Computed values

With HSE, we obtain for the fluorine-on-oxygen substitutional defect in amorphous indium-gallium-zinc oxide (In:Ga:Zn molar ratio of 3:1:1) (Fermi level at the conduction band minimum, against ½F2 and ½O2) (remark: a learned potential made the glass; not checked against measurements; the sites that gave a value needn't be typical; some sites trap no further electrons; some of its traps are shallow in r2SCAN, and may ionise in a larger cell) a standard deviation of the site-dependent formation energy for the charge state q = -1 of 0.65 eV.

With HSE, we obtain for Be hopping between interstitial positions in IGZO [P2/m, no. 10] (with its cations ordered, path: the lowest for long-range travel along one line, charge +2) (remark: a rival form or path lies close; not checked against measurements) a migration volume (positive if pressure raises the barrier) of 2.7 Å^3, a rate of change of the diffusion barrier with equibiaxial tensile strain in the (001) plane of -138 meV/% and a change in migration barrier per unit tensile strain, uniaxial stress along [100] of -47 meV/%.

With r²SCAN, we obtain for W on In's site with added H near the interface of amorphous HfO2 on amorphous In3GaZn2O8 (3.0 Å into the amorphous In3GaZn2O8 from interface 1) (remark: one site in one model; one charge is only metastable; the glass itself may hold the carrier; the same calculation in HSE06 missed its lab check) an ε(+2/+1) − E_VBM, a-In3GaZn2O8 of 1.51 eV.

Calculations on La7Pd3 [P6_3mc, no. 186] (r2SCAN structure) with PBEsol + Boltzmann transport with a constant relaxation time (remark: the same calculation in r2SCAN missed its lab check on Hall coefficients for a constant mean free path) yield a low-field ordinary Hall constant at 295 K for a field applied along the a direction (positive if hole-like) of 3.25 ×10⁻¹⁰ m³/C, a low-field ordinary Hall coefficient R_H at 295 K for B ∥ c of -11.3 ×10⁻¹⁰ m³/C and an orientationally averaged weak-field ordinary Hall coefficient at 295 K of -1.58 ×10⁻¹⁰ m³/C.

With PBEsol + Boltzmann transport with a constant relaxation time, we obtain for LaIr3B2 [P6/mmm] (r2SCAN structure) (remark: the same calculation in r2SCAN missed its lab check on Hall coefficients for a constant mean free path; so anisotropic that a polycrystal's value can lie far from the mean) a low-field ordinary Hall constant at 295 K for a field applied along the a direction (positive if hole-like) of 4.00 ×10⁻¹⁰ m³/C, a low-field ordinary Hall coefficient R_H at 295 K for B ∥ c of 5.12 ×10⁻¹⁰ m³/C and an orientationally averaged weak-field ordinary Hall coefficient at 295 K of 4.37 ×10⁻¹⁰ m³/C.

Calculations on the CH2CCH* → CH2C* + CH* step on the Ni/Si-terminated NiSi(010) slab (bulk axes ordered b < a < c) with harmonic transition-state theory on optB88-vdW//rev-vdW-DF2 (remark: the same calculation in rev-vdW-DF2 missed its lab check on barriers) yield a lg(k_fwd/s⁻¹) at 200 °C of -4.5, a lg(k_fwd/s⁻¹) at 300 °C of -1.3, a lg(k_fwd/s⁻¹) at 400 °C of 0.9 and a lg(k_rev/s⁻¹) at 300 °C, site-normalised, unit coverages of -1.9.

With r²SCAN-D4/SMD//B3LYP-D4, we obtain for the aqueous cleavage of the Zn-O bond of Zn(OH)(H2O)2-OGa(OH)2(H2O) (a cluster model of an oxide of In, Ga, Zn or Sn, such as IGZO or ITO) by oxalic acid (3 further explicit waters, etchant at 1 mol/L, a path on which the metal first binds the new group) (remark: this method missed its lab check; the metal has fewer neighbors than in many solids, so may react far more easily than its film; the metal may hold too few waters; ωB97M-V's barriers on metals are below measured ones; forms with a further bridge, which can be much lower, were left out) a Gibbs energy of activation at 25 °C taken as the largest increase from the reactants or any preceding minimum of 26.9 kJ mol⁻¹ and a log10 of the pseudo-first-order Eyring rate constant per bond in s⁻¹ at 25 °C and 1 mol/L etchant of 8.1.

With r²SCAN + spin-orbit coupling + Boltzmann transport with a constant mean free path, we obtain for Ca3Ag8 [Im-3m] (r2SCAN structure) (remark: the same calculation in r2SCAN missed its lab check) a weak-field ordinary Hall coefficient at 295 K of -3.94 ×10⁻¹⁰ m³/C.

With transition-state theory on r²SCAN+rVV10, we obtain for the reaction Mo(CO)6 → Mo(CO)5* + CO at a full inhibitor layer of butanoic acid (bound by nPrCOOH + OH* → C4H7O2* + H2O; 3.4 per nm²) on amorphous SiO2 with 4.1×10¹⁴ OH/cm² (1.45 nm² cell, gas at 10 Pa) (remark: not checked against measurements; one patch of a glass that a learned potential made; the slab has a lower form; with estimated vibrations) a log10 of the first-order pre-exponential factor for reaction of the adsorbed species in s⁻¹ at 250 °C of 12.1 and a decadic logarithm of the rate coefficient in s⁻¹ for reaction out of the adsorbed state at 250 °C of -2.1.

With harmonic transition-state theory on r²SCAN+rVV10//rev-vdW-DF2, we obtain for the loss of one H atom from adsorbed Rh(CH2CHCH2)3 to the Rh(111) surface, leaving Rh(CH2CHCH2)2(CH2CHCH)* and H*, at a hydrogen precoverage of 12.7 atoms per nm² (1.57 nm² cell) (remark: the same calculation in rev-vdW-DF2 missed its lab check on clean surfaces' barriers; any barrier to entering the layer is left out; the slab's lower magnetic state isn't used; may be too fast, as any rise to the separated fragments isn't counted) a decadic logarithm of the reactive sticking coefficient at 300 °C in the absence of blocking by the layer of 0.0.

With scalar-relativistic ωB97M-V, we obtain for the isolated neutral C–Mn diatomic system (lowest electronic state found, relative to the separate atoms) (remark: not checked against measurements) a V(r = 0.1 Å) of 10766.1 eV, a V(r = 0.125 Å) of 7521.1 eV, a V(r = 0.15 Å) of 5499.6 eV, a V(r = 0.2 Å) of 3171.2 eV, a V(r = 0.25 Å) of 1958.2 eV and a V(r = 0.3 Å) of 1282.3 eV.

Calculations on the reaction Sc(HCOO)3* + 3 H* (on O) → Sc vacancy holding 3 H + Sc(HCOO)3(g) at a top Sc atom (originally bonded to 5 O) on bare bixbyite Sc2O3(111) (1.67 nm² cell) with RPBE//r²SCAN+rVV10 (remark: not checked against measurements; a state may be metastable; the last uptake includes an O atom's return to its site) yield an energy to desorb the etch product of 2.55 eV.

Calculations on the isolated neutral Te–Ba diatomic system (lowest electronic state found, relative to the separate atoms) with scalar-relativistic PBE0 (remark: not checked against measurements) yield a V(r = 2.4 Å) of -1.604 eV and a V(r = 2.6 Å) of -3.074 eV.

Calculations on the band of the Hf-N stretch of N bonded to two C and Hf (mixed with the torsion of CH3 bonded to N; one mode per cell) at the reacting site after the step N-H* + HfCp(NMe2)3 → N-Hf(C5H5)(NMe2)2* + HNMe2 on β-Si3N4(0001) with 6.0 NH2 and 6.0 NH per nm² (1.5 nm² cell) with rev-vdW-DF2 (remark: such values missed their lab check in r2SCAN+rVV10; the product may have lower forms; less sure, as it couples to atoms that were held) yield a harmonic vibrational wavenumber ν̃ of 303 cm-1.

Calculations on the N PKA in aluminum nitride [P6_3mc, no. 186] (wurtzite structure, bonded to 4 Al, 192-atom cell at 0 K, kicked about 3° off [0001], 69° from pointing at a bonded neighbour, on a line that passes 0.2 Å from the Al atom 3.1 Å ahead, one trajectory after a recoil of 74 eV) with r²SCAN molecular dynamics yield a distance of the primary knock-on atom (PKA) from its initial position at 25.91 fs of 2.27 angstrom, a distance of the primary knock-on atom (PKA) from its initial position at 38.98 fs of 2.77 angstrom, a distance of the primary knock-on atom (PKA) from its initial position at 60.11 fs of 3.32 angstrom, a distance of the primary knock-on atom (PKA) from its initial position at 86.79 fs of 3.55 angstrom, a distance of the primary knock-on atom (PKA) from its initial position at 131.58 fs of 3.58 angstrom and a distance of the primary knock-on atom (PKA) from its initial position at 195.49 fs of 3.50 angstrom.

Calculations on an O atom (bonded to 1 In, 1 Ga and 1 Zn; 3.87 Å from the defect) at an O vacancy (charge 0; the missing O was bonded to 2 Ga and 1 Zn; nearest metals Ga at 1.6 Å, Ga at 1.6 Å, Zn at 2.4 Å, Zn at 3.2 Å and Zn at 3.6 Å) in amorphous mixed oxide of indium, gallium and zinc in the atomic proportions 1:1:2 with HSE06 on r²SCAN geometries (remark: such values missed their lab check; a learned potential made the glass) yield a ¹⁷O NMR quadrupolar coupling parameter C_Q of 3.74 MHz.

Calculations on Ge substituting for Ce in ceria (cerium dioxide) (with the pure elements as reservoirs) with rev-vdW-DF2 with HSE06 band edges (remark: not checked against measurements) yield a midgap formation energy of 7.47 eV and a most stable charge state with the Fermi level at midgap of 0.00 e.

With RPBE, we obtain for a 3-atom silver nucleus on the clean distorted cubic TaN(100) surface (unreacted with the surface) (remark: the same calculation in r2SCAN+rVV10 missed its lab check; a soft, vacancy-free slab, unlike the real crystal) an energy of the heaped or upright form less the flat-lying form of 0.34 eV.

With r²SCAN+rVV10, we obtain for wurtzite Al0.75Sc0.25N with 4.17% Ca on the cation sublattice and 4.17% O on the anion sublattice (stress-free, one quasi-random Al34Sc12Ca2N46O2 cell) an average Bader charge per Al atom of 2.50 e, an average Bader charge per Sc atom of 1.89 e, an average Bader charge per Ca atom of 1.44 e, an average Bader charge per N atom of -2.33 e and an average Bader charge per O atom of -1.70 e.

Calculations on gaseous GeHCl (name: chlorogermylene) with ωB97M-V without VV10//ωB97X-D3(BJ) (remark: not checked against measurements) yield an α_iso (static, electronic) of 7.22 Å^3.

Calculations on AlB2-type niobium diboride with r²SCAN (remark: not checked against measurements) yield an a-axis ρ₀λ figure of merit in the constant-mean-free-path approximation of 6.10 ×10⁻¹⁶ Ω m², a (ρ₀λ)_c, constant mean free path of 5.88 ×10⁻¹⁶ Ω m² and a product of bulk resistivity and electron mean free path, averaged over current directions, with constant mean free path of 6.03 ×10⁻¹⁶ Ω m².

With HSE06 on r²SCAN+rVV10 geometries, we obtain for Al- and Ta-codoped o-Hf0.5Zr0.5O2 (Pca2₁), Al at 6.25% and Ta at 6.25% of the cation sublattice (stress-free, one quasi-random Hf14Zr14Al2Ta2O64 cell, uniform polarization reversal with oxygen crossing the cation planes, through Pbcm) (remark: not checked against measurements) a transition-state energy for polarization switching, relative to the initial polar state of 174.9 meV per formula unit.

With ωB97X-D3(BJ), we obtain for gaseous TiCl2Br⁻ (triplet, anion of: bromodichlorotitanium) a shortest center-to-ligand Ti-Cl distance of 2.327 angstrom, a longest center-to-ligand Ti–Cl distance of 2.340 angstrom, an interatomic distance d(Ti-Br) of 2.506 angstrom, a smallest Br–Ti–Cl bond angle of 113 deg, a largest ∠Br–Ti–Cl of 123 deg and a chlorine–titanium–chlorine angle of 125 deg.

Calculations on the CH3CH2CH2CH adsorbate on the Al/Sc-terminated Al3Sc(111) facet with rev-vdW-DF2 (remark: this method missed its lab check) yield an energy of formation from CH4(g) and H2(g) of 2.13 eV.